DFT results

compound	symmetry	case	theory	remark	result
Cu$_{3}$NbTe$_{3}$Se	R3m, #160	-	r2SCAN+SOC	The undoped crystal's own electrons and holes change the coefficient by 10 μV/K or more up to 10¹⁸ per cm³ at 900 K, and the second set's often at heavier doping and lower temperature too. Those values hang on the gap, and on giving electrons and holes the same relaxation time. r2SCAN usually makes a gap too narrow. HSE06 gives these bands a gap of 1.40 eV	intrinsic carrier concentration at 600 K 5.8e+15 cm⁻³; intrinsic carrier concentration at 900 K 3.2e+17 cm⁻³
ordered CuIn$_{0.5}$Al$_{0.5}$SeS	C2, #5	at 300 K	r2SCAN	-	frequency ω at which the normalized cumulative κ$_{L}$ reaches 50% 31 1/cm; frequency ω at which the normalized cumulative κ$_{L}$ reaches 90% 55 1/cm